First-principles data

We ran HSE on Ge substituting for Al (GeAl) in aluminum nitride (in its lowest form at each charge) (remark: not checked against measurements) and found that its variation in defect formation energy with Fermi level at the top of the valence band, charge state -1, isotropic volume change of -1.5% is 181 meV, its variation in defect formation energy with Fermi level at the top of the valence band, charge state -1, isotropic volume change of +1.5% is -181 meV, its formation enthalpy change of the defect in charge state -1 with -2% equibiaxial strain in the (001) plane, Fermi energy at the valence-band edge is 265 meV, its formation enthalpy change of the defect in charge state -1 with +2% equibiaxial strain in the (001) plane, Fermi energy at the valence-band edge is -328 meV, its ΔE_f (q = -1, E_F = E_VBM) at -1% strain under uniaxial stress along [100] is 52 meV and its ΔE_f (q = -1, E_F = E_VBM) at +1% strain under uniaxial stress along [100] is -59 meV. We ran HSE on the Mg–H complex (Mg_Hf–H_i) in monoclinic hafnium oxide (in its lowest form at each charge) (remark: not checked against measurements) and found that its variation in defect formation energy with Fermi level at the top of the valence band, charge state -1, isotropic volume change of -1.5% is 28 meV, its variation in defect formation energy with Fermi level at the top of the valence band, charge state -1, isotropic volume change of +1.5% is -19 meV, its formation enthalpy change of the defect in charge state -1 with -2% equibiaxial strain in the (001) plane, Fermi energy at the valence-band edge is 82 meV, its formation enthalpy change of the defect in charge state -1 with +2% equibiaxial strain in the (001) plane, Fermi energy at the valence-band edge is -84 meV, its ΔE_f (q = -1, E_F = E_VBM) at -1% strain under uniaxial stress along [100] is 63 meV and its ΔE_f (q = -1, E_F = E_VBM) at +1% strain under uniaxial stress along [100] is -64 meV. We ran HSE on the As–H complex (As_Si–H_i) in α-quartz silica (in its lowest form at each charge) (remark: the pair may not be bound; not checked against measurements) and found that its variation in defect formation energy with Fermi level at the top of the valence band, charge state -2, isotropic volume change of -1.5% is 91 meV, its variation in defect formation energy with Fermi level at the top of the valence band, charge state -2, isotropic volume change of +1.5% is -99 meV, its formation enthalpy change of the defect in charge state -2 with -2% equibiaxial strain in the (001) plane, Fermi energy at the valence-band edge is 193 meV, its strain-induced shift in formation energy for the lowest-energy defect orientation, uniaxial stress along [100], -1% strain, q = -2, E_F = E_VBM is 25 meV and its strain-induced shift in formation energy for the lowest-energy defect orientation, uniaxial stress along [100], +1% strain, q = -2, E_F = E_VBM is -111 meV. We ran HSE on Li on In's site in zinc-blende InP (space group F-43m) (in its lowest form at each charge) and found that its variation in defect formation energy with Fermi level at the top of the valence band, charge state -1, isotropic volume change of -1.5% is -40 meV, its variation in defect formation energy with Fermi level at the top of the valence band, charge state -1, isotropic volume change of +1.5% is 26 meV, its formation energy shift for q = -1 at E_F = E_V under +2% in-plane biaxial strain on (001), energetically preferred orientation is -120 meV, its strain-induced shift in formation energy for the lowest-energy defect orientation, uniaxial stress along [110], -1% strain, q = -1, E_F = E_VBM is -83 meV and its strain-induced shift in formation energy for the lowest-energy defect orientation, uniaxial stress along [110], +1% strain, q = -1, E_F = E_VBM is -38 meV.